DFT results

4H-silicon carbide [P63mc], complex formed by a Be substitutional on Si and a Sc substitutional on Si, 4H polytype, charge -2, spin 1/2, on the hexagonal site of Si and the quasi-cubic site of Si, about Cs symmetry, nucleus: C with 3 Si at 1.87 to 1.88 Å, 1 Be at 1.92 Å and 1 Sc at 2.79 Å, 3.2 Å from the atom with the most spin
functional: DD-PBE0 on HSE06 geometries
A_iso(¹³C): 5.02 MHz
¹³C anisotropic hyperfine parameter b (A∥ = a + 2b): 2.75 MHz
∫(ρ↑ − ρ↓) dV over the atom's Voronoi cell: 0.026 electrons